DFT results

Compound & Symmetry & System & Theory & Remark & Result & experimental value \\
\hline
LiCu$_2$F$_5$ & Cmcm, No. 63 & (001)-oriented surface, 4.9 Å thick & revPBE & - & DOS near E$_F$ (about ±0.2 eV) 0.608 states/eV per atom; largest atomic spin magnetic moment 0.003 μB & - \\
ordered Si$_{0.5}$Ge$_{0.5}$ & P$\bar{6}$m2, No. 187 & Fe$_{\mathrm{Si}}$, 1/18 substitution & PET-OMat-S (machine-learned potential) & - & substitutional energy 2.07 eV & - \\
ordered LiGa$_{0.5}$Al$_{0.5}$O$_2$ & C2/m, No. 12 & (010)-oriented surface, 4.3 Å thick & DFT (PBE) & doubtful: it includes the strain energy of another functional's geometry & surface formation energy 1.78 J/m2 & - \\
Sc3AlN4 & Cmmm & C substituting for N (next to 1 Al and 5 Sc), 1 in 16 & r2SCAN meta-GGA & - & substitutional energy 4.28 eV & - \\
ordered Hf$_{0.5}$Zr$_{0.5}$O$_2$ & P2$_1$/m, No. 11 & - & DFT (PBEsol) & - & computed band gap 4.18 eV & - \\
InAlO$_3$ & R$\bar{3}$, No. 148 & N$_{\mathrm{O}}$, 1/24 substitution & HSE06@PBE & - & computed largest E$_g$ near the Fermi energy 2.401 eV; computed electronic gap between occupied and empty levels 2.401 eV; net spin magnetization integrated over the cell 1 μB; largest atomic spin magnetic moment 0.265 μB & - \\
CoPd & R$\bar{3}$m, No. 166 & - & DFT (PBE) & - & formation energy from the elements 0.10 eV atom⁻¹ & - \\
ZrTaC$_2$ & P4/mmm, No. 123 & (110)-oriented surface, 6.8 Å thick & MACE-MPA-0 (machine-learned potential) & - & surface formation energy 1.98 J/m2 & - \\
HfTiWVO$_8$ & Pm, No. 6 & - & DFT (PBEsol) & doubtful: the cell and its end members may not have kept one structure & mixing enthalpy with respect to Pm HfTi$_2$VO$_8$ and Pm HfW$_2$VO$_8$ -9.521 meV atom⁻¹ & - \\
Ag (metallic silver) & - & (111)-oriented surface, 4.7 Å thick & DFT (PBE) & doubtful: it includes the strain energy of another functional's geometry & surface formation energy 0.68 J/m2 & Ag (Fm-3m): mean surface energy = 1.14 J/m² (crystal-vapour) \\
W$_5$Mo$_2$ & Fmmm, No. 69 & (100)-oriented surface, 4.7 Å thick & DFT (PBEsol) & - & DOS near E$_F$ (about ±0.2 eV) 0.945 states/eV per atom & - \\
PdTeSe & P3m1, No. 156 & - & SCAN & - & DOS near E$_F$ (about ±0.4 eV) 0.404 states/eV per atom & - \\